{"formula": "reactant complex of the gas-phase reaction Si(CH3)3(N(CH3)2) + C6H5OH → Si(CH3)3(OC6H5) + HN(CH3)2", "case": "singlet; second reactant: a molecular model of a phenolic hydroxyl; surface modeled: an oxidised carbon mask, or a resist", "xc": "PBE0-D3(BJ)//ωB97X-D3(BJ)", "remark": "not checked against measurements", "H − H(separated reactants) at 298 K [kJ mol⁻¹]": -41.5}